NbP(103) (I41md) on a CdF2(111) (Fm-3m) substrate by r2SCAN+rVV10 -> shortest distance across 2.08 Å, interface dipole 0.220 eV
YBO3(100) (Cmcm)/CuInSe2(101) (I-42d) stack by r2SCAN+rVV10 with HSE06 band edges -> valence offset (film less substrate) -3.15 eV, conduction offset (film less substrate) 3.23 eV